First-principles data

| formula | symmetry | case | functional | remark | result |
|---|---|---|---|---|---|
| BeS2Zn | - | (010)-oriented slab, approximately 12 Å in thickness, {10-10}-oriented in the parent hexagonal frame, tellurium in place of the outermost sulfur | HSE06 | - | electron affinity 2.6 eV |
| Ag2BBaSe4 | I-42m, No. 121 | - | HISS | - | calculated band gap 0.0 eV |
| Mg4Zn5Zr | P4/mmm, No. 123 | (110) facet, 6.8 Å slab | PBEsol | - | work function 4.0 eV |
| WV2O6 | P42/mnm | - | HSE06 | doubtful | calculated band gap 1.4 eV |
| Au3In2Sb2 | P-1, No. 2 | - | PBEsol | - | volume 23 Å³/atom |
| AlInN4Y2 | Pm, No. 6 | neutral Al vacancy (V(Al)), 32-atom simulation cell, with respect to the elemental phases | MACE-MPA-0+D3(BJ) (machine-learned potential) | - | formation energy 6.0 eV |
| Sc2GaBN4 | P1 | - | HSE06 | doubtful: a reported test of magnetic order or of stability may not show what is said of it | calculated band gap 2.9 eV |
| Hf2IrAl3 | R-3m | neutral Ir vacancy, 24-atom cell, from the pure elements | optB88-vdW | doubtful: it includes the strain energy of another functional's geometry | formation energy 3.3 eV |